Calculated properties

monoclinic La₆C₂NSe₃ in C2/m, No. 12 | r²SCAN | unscreened plasma energy of free electrons: 2.73 eV | least unscreened plasma energy over polarisations: 2.55 eV | lowest plasmon: 0.88 eV | width of clear window above plasmon: 0.13 eV | sunlight absorbed by an opaque piece: 71 % | daylight through a 10 nm film: 65 %
orthorhombic MnMg₃Se₄ in Pmn2₁, No. 31 | r2SCAN+rVV10 | bulk over shear modulus: 3.28 | longitudinal sound speed: 4.52 km/s | transverse sound speed: 2.11 km/s | mean sound speed: 2.37 km/s | Debye temperature: 239 K | minimum lattice thermal conductivity: 0.56 W/(m K)